When BaAg2SiS2Te2 in C2, monoclinic ((001) biaxial strain, ε = +2.4%) is calculated with DFT (PBEsol), the energy difference ΔE with respect to the unstrained lattice is 3.603 meV per atom and the mean in-plane normal stress in the tension-positive convention is 0.906 GPa.

When GaAl2P2As in I-4m2, tetragonal (uniaxial [110] strain of +1.5%) is calculated with rSCAN, the energy difference ΔE with respect to the unstrained lattice is 1.366 meV per atom and the axial stress under uniaxial loading (tensile positive) is 1.432 GPa.

When SrPdH6 in R-3m, rhombohedral (uniaxial [0001] strain of -1.5%) is calculated with r2SCAN meta-GGA, the energy difference ΔE with respect to the unstrained lattice is 0.408 meV per atom and the axial stress under uniaxial loading (tensile positive) is -0.840 GPa.

When Ga2AlInAs3Sb in Cm, monoclinic ((100) biaxial strain, ε = +2%) is calculated with vdW-DF2, the energy difference ΔE with respect to the unstrained lattice is 6.692 meV per atom and the mean in-plane normal stress in the tension-positive convention is 1.815 GPa.

When KAsF4 in C2, monoclinic (+1.5% (001) biaxial strain, out-of-plane dimension fixed) is calculated with r2SCAN+D3(BJ)-ATM, the energy difference ΔE with respect to the unstrained lattice is 1.177 meV per atom and the mean in-plane normal stress in the tension-positive convention is 0.717 GPa.

We ran SCAN on ZrRhBi in F-43m, cubic ((001) biaxial strain, ε = -2%) and found that its energy difference ΔE with respect to the unstrained lattice is 14.11 meV per atom and its mean in-plane normal stress in the tension-positive convention is -5.228 GPa.

When Mg2Cd2STe3 in Cm, monoclinic ((001) biaxial strain, ε = -3.6%) is calculated with DFT (PBEsol), the energy difference ΔE with respect to the unstrained lattice is 13.13 meV per atom and the mean in-plane normal stress in the tension-positive convention is -1.901 GPa.

When ZrGeO4 in Cmmm (+1.6% biaxial strain in the (010) plane) is calculated with r2SCAN meta-GGA, the energy difference ΔE with respect to the unstrained lattice is 10.97 meV per atom and the mean in-plane normal stress in the tension-positive convention is 10.01 GPa.

We ran PET-OMAD-S (machine-learned potential) on tetragonal SrCuO2 (uniaxial [100] strain of +2.25%) and found that its energy difference ΔE with respect to the unstrained lattice is 3.635 meV per atom and its axial stress under uniaxial loading (tensile positive) is 3.930 GPa.

When ScGa2AlN4 in Amm2, orthorhombic (+1.5% [100] uniaxial strain, lateral dimensions fixed) is calculated with WC, the energy difference ΔE with respect to the unstrained lattice is 2.520 meV per atom and the axial stress under uniaxial loading (tensile positive) is 4.538 GPa.

We ran TPSS on LiScPtSn in F-43m, cubic (+3% (001) biaxial strain, out-of-plane dimension fixed) and found that its energy difference ΔE with respect to the unstrained lattice is 20.27 meV per atom and its mean in-plane normal stress in the tension-positive convention is 6.204 GPa.

We ran r2SCAN meta-GGA on BN in F-43m (+0.8% biaxial strain in the (110) plane) and found that its energy difference ΔE with respect to the unstrained lattice is 2.200 meV per atom and its mean in-plane normal stress in the tension-positive convention is 8.077 GPa.